Calculated properties

| Formula | Space group | Method | Result |
|---|---|---|---|
| C10H18CaCl2N2O4 | P21/c | r2SCAN+rVV10 | n(H 1s) per atom summed over filled states 0.7; occupied H 1s band centre relative to the VBM -5.07 eV; n(Cl 3p) per atom summed over filled states 5.7; occupied Cl 3p band centre relative to the VBM -0.44 eV |
| tantalum silicide Ta6Si5 | Ibam | DFT (r2SCAN) | n(Ta 5d) per atom summed over filled states 4.2; EF-referenced center of mass of the occupied Ta 5d partial DOS -3.09 eV; n(Si 3p) per atom summed over filled states 2.8; EF-referenced center of mass of the occupied Si 3p partial DOS -4.36 eV |
| YRuSn2 | Cmcm | DFT (r2SCAN) | n(Sn 5p) per atom summed over filled states 2.7; EF-referenced center of mass of the occupied Sn 5p partial DOS -3.20 eV |
| KCoMnCl5 | C2/c | r2SCAN+U+rVV10 | n(K 3p) per atom summed over filled states 6.0; occupied K 3p band centre relative to the VBM -11.88 eV; n(Co 3d) per atom summed over filled states 7.2; occupied Co 3d band centre relative to the VBM -3.22 eV; n(Mn 3d) per atom summed over filled states 5.2; occupied Mn 3d band centre relative to the VBM -2.71 eV |
| calcium palladium phosphide CaPd3P | P4/nmm | DFT (r2SCAN) | n(Pd 4d) per atom summed over filled states 9.4; EF-referenced center of mass of the occupied Pd 4d partial DOS -3.10 eV; n(P 3p) per atom summed over filled states 3.8; EF-referenced center of mass of the occupied P 3p partial DOS -4.30 eV |
| intermetallic YNiCuSn2 | I-4m2 | DFT (r2SCAN) | n(Y 4d) per atom summed over filled states 2.1; EF-referenced center of mass of the occupied Y 4d partial DOS -2.21 eV; n(Ni 3d) per atom summed over filled states 9.0; EF-referenced center of mass of the occupied Ni 3d partial DOS -1.64 eV; n(Cu 3d) per atom summed over filled states 9.7; EF-referenced center of mass of the occupied Cu 3d partial DOS -3.50 eV |
| intermetallic LaYIn | I4mm | DFT (r2SCAN) | n(In 5s) per atom summed over filled states 1.2; EF-referenced center of mass of the occupied In 5s partial DOS -5.54 eV; n(In 5p) per atom summed over filled states 2.2; EF-referenced center of mass of the occupied In 5p partial DOS -1.61 eV |
| F2HPS | P2_1/c | r2SCAN+rVV10 | n(P 3p) per atom summed over filled states 1.8; occupied P 3p band centre relative to the VBM -6.09 eV; n(H 1s) per atom summed over filled states 0.9; occupied H 1s band centre relative to the VBM -5.22 eV; n(S 3p) per atom summed over filled states 4.5; occupied S 3p band centre relative to the VBM -1.10 eV |
| intermetallic Pd6AgAu3 | P2_1/m | DFT (r2SCAN) | n(Pd 4d) per atom summed over filled states 9.4; EF-referenced center of mass of the occupied Pd 4d partial DOS -2.05 eV; n(Ag 4d) per atom summed over filled states 9.8; EF-referenced center of mass of the occupied Ag 4d partial DOS -4.14 eV; n(Au 5d) per atom summed over filled states 9.7; EF-referenced center of mass of the occupied Au 5d partial DOS -3.86 eV |
| S8Sb3TiTl3 | R-3m | r2SCAN+rVV10 | n(Tl 6s) per atom summed over filled states 1.9; occupied Tl 6s band centre relative to the VBM -4.84 eV; n(Tl 6p) per atom summed over filled states 1.0; n(Ti 3d) per atom summed over filled states 2.6; occupied Ti 3d band centre relative to the VBM -2.67 eV; n(Sb 5s) per atom summed over filled states 1.9 |
| FeO7SbSr3 | I4mm | r2SCAN+U | n(O 2p) per atom summed over filled states 5.2; occupied O 2p band centre relative to the VBM -3.02 eV |
| zirconium gallium oxide Zr3GaO | Cmcm | DFT (r2SCAN) | n(Zr 4d) per atom summed over filled states 2.9; EF-referenced center of mass of the occupied Zr 4d partial DOS -1.99 eV; n(Ga 4s) per atom summed over filled states 1.1; EF-referenced center of mass of the occupied Ga 4s partial DOS -6.73 eV; n(Ga 4p) per atom summed over filled states 2.5; EF-referenced center of mass of the occupied Ga 4p partial DOS -2.24 eV |
| intermetallic MgPd3Ag | C2/c | DFT (r2SCAN) | n(Pd 4d) per atom summed over filled states 9.5; EF-referenced center of mass of the occupied Pd 4d partial DOS -2.37 eV; n(Ag 4d) per atom summed over filled states 9.8; EF-referenced center of mass of the occupied Ag 4d partial DOS -4.69 eV |
| Ni2O6SbSc | R3 | r2SCAN+U | n(Ni 3d) per atom summed over filled states 8.2; occupied Ni 3d band centre relative to the VBM -2.48 eV; n(Sc 3d) per atom summed over filled states 1.2; occupied Sc 3d band centre relative to the VBM -3.32 eV; n(Sb 5s) per atom summed over filled states 0.7; occupied Sb 5s band centre relative to the VBM -8.26 eV |
| intermetallic Y12Co6Pt | Im-3 | DFT (r2SCAN) | n(Y 4d) per atom summed over filled states 2.1; EF-referenced center of mass of the occupied Y 4d partial DOS -1.54 eV; n(Co 3d) per atom summed over filled states 7.9; EF-referenced center of mass of the occupied Co 3d partial DOS -1.78 eV; n(Pt 5d) per atom summed over filled states 9.1; EF-referenced center of mass of the occupied Pt 5d partial DOS -2.80 eV |
| La2Pd3PtP4 | P-4m2 | DFT (r2SCAN) | n(La 5d) per atom summed over filled states 2.2; EF-referenced center of mass of the occupied La 5d partial DOS -3.18 eV; n(La 4f) per atom summed over filled states 0.2; EF-referenced center of mass of the occupied La 4f partial DOS -2.23 eV; n(Pd 4d) per atom summed over filled states 9.1; EF-referenced center of mass of the occupied Pd 4d partial DOS -4.07 eV |
| rubidium cerium actinium selenide Rb3Ce2AcSe6 | C2/m | r2SCAN+rVV10 | n(Rb 4p) per atom summed over filled states 6.0; occupied Rb 4p band centre relative to the VBM -11.55 eV; n(Ce 5d) per atom summed over filled states 1.7; n(Ce 4f) per atom summed over filled states 1.2; occupied Ce 4f band centre relative to the VBM -0.21 eV; n(Ac 6d) per atom summed over filled states 1.8 |
| Ba4AuBi2As2 | C2/m | r2SCAN+rVV10 | n(Ba 5p) per atom summed over filled states 6.0; EF-referenced center of mass of the occupied Ba 5p partial DOS -14.27 eV; n(Au 5d) per atom summed over filled states 9.7; EF-referenced center of mass of the occupied Au 5d partial DOS -5.15 eV; n(Bi 6s) per atom summed over filled states 1.9; EF-referenced center of mass of the occupied Bi 6s partial DOS -10.68 eV |
| CuC6O4N8H4 | P-1 | r2SCAN+rVV10 | n(N 2p) per atom summed over filled states 3.0; occupied N 2p band centre relative to the VBM -4.54 eV; n(H 1s) per atom summed over filled states 0.7; occupied H 1s band centre relative to the VBM -6.17 eV |
| Ni5SbTe2 | I4/mmm | r2SCAN+rVV10 | n(Ni 3d) per atom summed over filled states 8.9; EF-referenced center of mass of the occupied Ni 3d partial DOS -2.12 eV; n(Sb 5s) per atom summed over filled states 1.6; EF-referenced center of mass of the occupied Sb 5s partial DOS -11.26 eV; n(Sb 5p) per atom summed over filled states 3.6; EF-referenced center of mass of the occupied Sb 5p partial DOS -5.48 eV |
| Nb4FeBi2 | I4/mcm | DFT (r2SCAN) | n(Bi 6p) per atom summed over filled states 3.4; EF-referenced center of mass of the occupied Bi 6p partial DOS -3.43 eV |
| Ba2ErCu4O8 | Cmmm | DFT (r2SCAN) | n(O 2p) per atom summed over filled states 5.1; EF-referenced center of mass of the occupied O 2p partial DOS -3.21 eV |
| LaFeRuP2 | I-4m2 | DFT (r2SCAN) | n(Ru 4d) per atom summed over filled states 7.5; EF-referenced center of mass of the occupied Ru 4d partial DOS -3.39 eV; n(P 3p) per atom summed over filled states 3.5; EF-referenced center of mass of the occupied P 3p partial DOS -4.60 eV |
| gadolinium manganese iodide Gd3MnI3 | P2_1/m | r2SCAN+rVV10 | n(Gd 5d) per atom summed over filled states 2.2; EF-referenced center of mass of the occupied Gd 5d partial DOS -2.49 eV; n(Gd 4f) per atom summed over filled states 7.0; EF-referenced center of mass of the occupied Gd 4f partial DOS -6.13 eV; n(Mn 3d) per atom summed over filled states 5.6; EF-referenced center of mass of the occupied Mn 3d partial DOS -2.71 eV |
| intermetallic Sc4Co2Ir | R-3m | DFT (r2SCAN) | n(Sc 3d) per atom summed over filled states 1.9; EF-referenced center of mass of the occupied Sc 3d partial DOS -1.65 eV; n(Co 3d) per atom summed over filled states 8.0; EF-referenced center of mass of the occupied Co 3d partial DOS -1.45 eV; n(Ir 5d) per atom summed over filled states 8.1; EF-referenced center of mass of the occupied Ir 5d partial DOS -2.86 eV |
| Rb3RuO3 | Cmcm | DFT (r2SCAN) | n(Rb 4p) per atom summed over filled states 5.9; occupied Rb 4p band centre relative to the VBM -12.15 eV; n(Ru 4d) per atom summed over filled states 6.3; occupied Ru 4d band centre relative to the VBM -3.21 eV; n(O 2p) per atom summed over filled states 5.0; occupied O 2p band centre relative to the VBM -4.29 eV |
| strontium palladium gold germanide Sr3Pd2Au2Ge4 | Immm | DFT (r2SCAN) | n(Pd 4d) per atom summed over filled states 9.4; EF-referenced center of mass of the occupied Pd 4d partial DOS -3.12 eV; n(Au 5d) per atom summed over filled states 9.6; EF-referenced center of mass of the occupied Au 5d partial DOS -5.01 eV; n(Ge 4s) per atom summed over filled states 1.6; EF-referenced center of mass of the occupied Ge 4s partial DOS -8.57 eV |
| OI-HfO2 | - | DFT (r2SCAN) | n(Hf 5d) per atom summed over filled states 1.6; occupied Hf 5d band centre relative to the VBM -3.33 eV; n(O 2p) per atom summed over filled states 4.9; occupied O 2p band centre relative to the VBM -2.29 eV |
| strontium iron rhodium oxide Sr3FeRhO7 | I4mm | r2SCAN+U | n(Fe 3d) per atom summed over filled states 5.6; EF-referenced center of mass of the occupied Fe 3d partial DOS -6.05 eV; n(Rh 4d) per atom summed over filled states 6.8; EF-referenced center of mass of the occupied Rh 4d partial DOS -4.17 eV; n(O 2p) per atom summed over filled states 5.1; EF-referenced center of mass of the occupied O 2p partial DOS -2.85 eV |
| sodium indium uranium bromide NaIn2UBr6 | R3 | r2SCAN+U | n(In 5s) per atom summed over filled states 2.0; occupied In 5s band centre relative to the VBM -3.39 eV; n(In 5p) per atom summed over filled states 0.7; n(U 6d) per atom summed over filled states 1.7; n(U 5f) per atom summed over filled states 3.2; occupied U 5f band centre relative to the VBM -0.10 eV |
| Ta3SiTe6 | Pnma | r2SCAN+rVV10 | n(Ta 5d) per atom summed over filled states 4.1; EF-referenced center of mass of the occupied Ta 5d partial DOS -2.44 eV; n(Si 3p) per atom summed over filled states 2.7; n(Te 5s) per atom summed over filled states 1.8; EF-referenced center of mass of the occupied Te 5s partial DOS -11.30 eV; n(Te 5p) per atom summed over filled states 4.2 |
| calcium magnesium tin oxide CaMgSnO4 | Imma | DFT (r2SCAN) | n(Sn 5s) per atom summed over filled states 0.7; occupied Sn 5s band centre relative to the VBM -5.69 eV; n(Sn 5p) per atom summed over filled states 0.9; occupied Sn 5p band centre relative to the VBM -3.27 eV; n(O 2p) per atom summed over filled states 5.2; occupied O 2p band centre relative to the VBM -1.61 eV |